{"formula": "Au1 In2 Pd2", "sg": "#36", "xc": "DFT (r2SCAN)", "states at the Fermi level [per eV per atom]": 0.32}
{"formula": "calcium monocarbide", "sg": "#12", "xc": "r2SCAN+rVV10", "states at the Fermi level [per eV per atom]": 0.49}
{"formula": "YSi3", "sg": "Cmcm", "xc": "DFT (r2SCAN)", "states at the Fermi level [per eV per atom]": 0.30}
{"formula": "Ag4 La1 Zn1", "sg": "#216", "xc": "DFT (r2SCAN)", "states at the Fermi level [per eV per atom]": 0.51}
{"formula": "Co3 Zn1 Zr8", "sg": "#21", "xc": "DFT (r2SCAN)", "states at the Fermi level [per eV per atom]": 1.11}
{"formula": "Ir1 Nb4 S8", "sg": "#194", "xc": "DFT (r2SCAN)", "states at the Fermi level [per eV per atom]": 0.23}
{"formula": "ε-diiron carbide", "sg": "#162", "xc": "DFT (r2SCAN)", "states at the Fermi level [per eV per atom]": 0.57}
{"formula": "As4 Au1 Sn5", "sg": "#139", "xc": "DFT (r2SCAN)", "states at the Fermi level [per eV per atom]": 0.40}